DFT results

(1 0 0)-oriented ordered Ge$_{0.5}$Si$_{0.5}$O$_2$ surface (Pmn2$_1$), film 8.3 angstroms in thickness by DFT (r2SCAN) → E$_{vac}$ − E$_{VBM}$ 7.24 eV
(11-20)-oriented AlBN$_2$ surface (P3m1), film 8.6 angstroms in thickness by DFT-LDA → E$_{vac}$ − E$_{VBM}$ 5.43 eV